First-principles data

When Cd$_2$Li$_2$GePo$_5$ [#5] is calculated with HSE06 hybrid DFT, the net moment is 0.00 μB/atom. When Ba$_2$As [#139] is calculated with r2SCAN+rVV10, from the optical spectrum, the plasma energy of the free electrons is 2.43 eV. We ran r2SCAN meta-GGA on Zn$_2$Cu$_3$Li [#189] and found that its net moment is 0.00 μB/atom. We ran r2SCAN+rVV10 on CsNa4Bi4 [P4/mmm] and found that its energy of formation is -0.29 eV/atom.